DFT results

Q: What does RPBE give for the (11-2) surface of Pd13Ga5 (C2/m) (remark: on (11−2), with the saddle 0.17 eV below the gas)?
A: The barrier to splitting gaseous O2 in RPBE is 0.00 eV.